Simulation summary

## LiSe3S5 in P1
HSEsol results
remark: doubtful: it includes the strain energy of another functional's geometry
ΔE_mix vs. C2/m LiSe8 and C2/m LiS8: 16.90 meV atom⁻¹